{"formula": "Hg1 Pt2 Sm2", "sg": "P4/mbm, No. 127", "case": "element: H", "xc": "r²SCAN", "remark": "4f levels left out", "average H binding energy at interstitial sites [eV atom⁻¹]": 0.12, "volume expansion upon H insertion [%]": 1.5, "number of H atoms inserted per formula unit": 0.5, "E_hull of the H-filled phase (that phase excluded from the hull) [meV atom⁻¹]": 18, "hydrogen-induced volume expansion per H atom [Å3]": 3.4}